First-principles data

SCAN+rVV10 gives an In substitutional on Ta in ordered BaTa0.5Nb0.5O3 (#225) (1/4 substitution) (remark: doubtful) a N(E) within ~0.4 eV of E_F of 0.319 states/eV per atom.

optPBE-vdW predicts that the (010) face of Y3Ni2Si2 (#71) (film thickness 10.1 Å) has a computed band gap of 0.00 eV.

r2SCAN meta-GGA predicts that the (101) surface of U2Cu4As5 (I4/mmm) (3.9 Å film) (remark: doubtful) has a surface energy γ of 0.95 J/m^2.

rMS-RPBEl predicts that a sheet of MgSnAt4 has an ionisation energy of 5.18 eV.

DFT-LDA gives a Ni substitutional on Zn in 2H-zinc monosulfide (1/18 substitution) a net spin magnetization integrated over the cell of 2 μB and a maximum site-projected spin moment of 1.167 μB.

PBEsol+D3 predicts that the (10-10) face of CaMg2S3 (#164) (film thickness 9.8 Å) has an E_vac − E_CBM of 3.04 eV.

r2SCAN meta-GGA gives the (11-20) face of TiMoAlC (#186) (film thickness 7.5 Å) a N(E) within ~0.2 eV of E_F of 0.536 states/eV per atom.

HSE06 hybrid DFT predicts that ZrRhZnIn (F-43m) (remark: doubtful: it includes the strain energy of another functional's geometry) has an enthalpy of formation of -0.62 eV per atom.